monoclinic Sr9CaSi6 (space group C2/m), substitutional Ba impurity at the Sr site (BaSr) (4-fold site), 1 in 18; HSE06; near-Fermi-level density of states (DOS, window half-width ≈ 0.4 eV) 0.332 states/eV per atom